{"compound": "MgZnGa2Al2O8", "space_group": "Imm2", "method": "RPA@r2SCAN", "remark": "doubtful: it includes the strain energy of another functional's geometry", "formation energy referenced to the Imma phases of MgGaAlO4 and ZnGaAlO4 [meV atom⁻¹]": -0.890}